DFT results

Q: What does r²SCAN give for Ru-99 Mossbauer data on Ta$_{3}$Ru (Pm-3n)?
A: The Ru isomer shift relative to Ru metal is 0.11 mm/s and the signed quadrupole coupling constant (QCC) of Ru is 0.00 mm/s.